Compound  Symmetry  Functional  Result
GaRu3Y2  R-3m, no. 166  r2SCAN  mean Bader basin volume (Y) 14.8 Å³; mean Bader basin volume (Ru) 20.6 Å³; mean Bader basin volume (Ga) 15.9 Å³
AlCsPo2  C2/c, no. 15  r²SCAN+rVV10  mean Bader basin volume (Cs) 41.9 Å³; mean Bader basin volume (Al) 10.1 Å³; mean Bader basin volume (Po) 58.1 Å³
KGeI2Cl  P21/m  r²SCAN+rVV10  mean Bader basin volume (K) 22.8 Å³; mean Bader basin volume (Ge) 20.7 Å³; mean Bader basin volume (I) 51.4 Å³; mean Bader basin volume (Cl) 35.6 Å³
Ir2FeY2  Immm, no. 71  r2SCAN  mean Bader basin volume (Y) 15.1 Å³; mean Bader basin volume (Fe) 15.8 Å³; mean Bader basin volume (Ir) 26.5 Å³
YScAl6  P-6m2  r2SCAN  mean Bader basin volume (Y) 15.9 Å³; mean Bader basin volume (Sc) 12.4 Å³; mean Bader basin volume (Al) 19.9 Å³
In2Y2SeS3  P3m1, no. 156  r²SCAN+rVV10  mean Bader basin volume (Y) 14.6 Å³; mean Bader basin volume (In) 28.1 Å³; mean Bader basin volume (Se) 32.4 Å³; mean Bader basin volume (S) 29.9 Å³
GaBiCl4  C2/c, no. 15  r²SCAN+rVV10  mean Bader basin volume (Ga) 24.5 Å³; mean Bader basin volume (Bi) 20.4 Å³; mean Bader basin volume (Cl) 34.0 Å³
C18H16N6  P21/c, no. 14  r²SCAN+rVV10  mean Bader basin volume (C) 10.1 Å³; mean Bader basin volume (H) 6.0 Å³; mean Bader basin volume (N) 14.3 Å³
AuPd2Hf2  Cmcm, no. 63  r2SCAN  mean Bader basin volume (Hf) 13.4 Å³; mean Bader basin volume (Pd) 19.2 Å³; mean Bader basin volume (Au) 24.3 Å³
Tl2HgTe  R-3m, no. 166  r²SCAN+rVV10  mean Bader basin volume (Hg) 30.6 Å³; mean Bader basin volume (Tl) 28.9 Å³; mean Bader basin volume (Te) 39.9 Å³
La2NiIr3Al4  P-4m2  r2SCAN  mean Bader basin volume (La) 20.6 Å³; mean Bader basin volume (Ni) 18.4 Å³; mean Bader basin volume (Ir) 32.4 Å³; mean Bader basin volume (Al) 7.3 Å³
ZnCu6Pt5  Immm, no. 71  r2SCAN  mean Bader basin volume (Pt) 17.2 Å³; mean Bader basin volume (Cu) 10.5 Å³; mean Bader basin volume (Zn) 10.9 Å³
GaNiTe  R-3m, no. 166  r²SCAN+rVV10  mean Bader basin volume (Ni) 13.6 Å³; mean Bader basin volume (Ga) 14.4 Å³; mean Bader basin volume (Te) 29.5 Å³
Sn2ZnLu  P4/nmm, no. 129  r2SCAN  mean Bader basin volume (Lu) 16.2 Å³; mean Bader basin volume (Zn) 17.4 Å³; mean Bader basin volume (Sn) 27.7 Å³
Ru3MoZr4  P4/mmm, no. 123  r2SCAN  mean Bader basin volume (Zr) 13.5 Å³; mean Bader basin volume (Mo) 21.7 Å³; mean Bader basin volume (Ru) 21.8 Å³
At3Cl2  P1, no. 1  r²SCAN+rVV10  mean Bader basin volume (At) 44.7 Å³; mean Bader basin volume (Cl) 31.5 Å³
AgK2RbBr4  Cmcm, no. 63  r²SCAN+rVV10  mean Bader basin volume (Rb) 30.4 Å³; mean Bader basin volume (K) 21.1 Å³; mean Bader basin volume (Ag) 24.3 Å³; mean Bader basin volume (Br) 44.3 Å³
TiTeSe  P3m1, no. 156  r²SCAN+rVV10  mean Bader basin volume (Ti) 10.2 Å³; mean Bader basin volume (Te) 34.4 Å³; mean Bader basin volume (Se) 29.7 Å³
Mg6IrAu5  Cmmm  r2SCAN  mean Bader basin volume (Mg) 5.5 Å³; mean Bader basin volume (Ir) 29.6 Å³; mean Bader basin volume (Au) 28.2 Å³
Sc4RhZn3  Pmmm  r2SCAN  mean Bader basin volume (Sc) 11.7 Å³; mean Bader basin volume (Rh) 26.8 Å³; mean Bader basin volume (Zn) 23.4 Å³
RhPt9Al2  P4/mmm  r2SCAN  mean Bader basin volume (Rh) 13.5 Å³; mean Bader basin volume (Pt) 17.2 Å³; mean Bader basin volume (Al) 5.1 Å³
C10H3Cl6NO  P21, no. 4  r²SCAN+rVV10  mean Bader basin volume (C) 9.5 Å³; mean Bader basin volume (H) 5.3 Å³; mean Bader basin volume (O) 15.4 Å³; mean Bader basin volume (N) 10.2 Å³; mean Bader basin volume (Cl) 30.5 Å³
Sn3AgZr5  P63/mcm, no. 193  r2SCAN  mean Bader basin volume (Zr) 17.1 Å³; mean Bader basin volume (Ag) 21.8 Å³; mean Bader basin volume (Sn) 29.4 Å³
Zr7Cs2CI18  R-3, no. 148  r²SCAN+rVV10  mean Bader basin volume (Cs) 39.6 Å³; mean Bader basin volume (Zr) 15.2 Å³; mean Bader basin volume (C) 16.1 Å³; mean Bader basin volume (I) 43.4 Å³
Na2Yb(CO3)2F  C2/c  r2SCAN  mean Bader basin volume (Na) 9.0 Å³; mean Bader basin volume (Yb) 11.8 Å³; mean Bader basin volume (C) 3.2 Å³; mean Bader basin volume (O) 15.8 Å³; mean Bader basin volume (F) 15.6 Å³
Li6B4O9  P21/c, no. 14  r2SCAN  mean Bader basin volume (Li) 3.0 Å³; mean Bader basin volume (B) 1.6 Å³; mean Bader basin volume (O) 16.8 Å³
coldwellite (Ag2Pd3S)  -  r2SCAN  mean Bader basin volume (Pd) 16.4 Å³; mean Bader basin volume (Ag) 17.0 Å³; mean Bader basin volume (S) 13.5 Å³
Sr4SbAsO  I4mm, no. 107  r²SCAN+rVV10  mean Bader basin volume (Sr) 20.3 Å³; mean Bader basin volume (Sb) 56.6 Å³; mean Bader basin volume (As) 47.9 Å³; mean Bader basin volume (O) 16.7 Å³
Ni3CoCa2As4  P-4m2, no. 115  r2SCAN  mean Bader basin volume (Ca) 12.9 Å³; mean Bader basin volume (Co) 13.7 Å³; mean Bader basin volume (Ni) 13.8 Å³; mean Bader basin volume (As) 20.3 Å³
Cs2In2Bi2O  C2/m  r²SCAN+rVV10  mean Bader basin volume (Cs) 38.0 Å³; mean Bader basin volume (In) 24.9 Å³; mean Bader basin volume (Bi) 47.8 Å³; mean Bader basin volume (O) 18.2 Å³
GaIn6Mg2  C2/m, no. 12  r2SCAN  mean Bader basin volume (Mg) 8.3 Å³; mean Bader basin volume (In) 28.4 Å³; mean Bader basin volume (Ga) 26.2 Å³
Hf2Fe3Ge  R-3m  r2SCAN  mean Bader basin volume (Hf) 14.3 Å³; mean Bader basin volume (Fe) 14.1 Å³; mean Bader basin volume (Ge) 16.9 Å³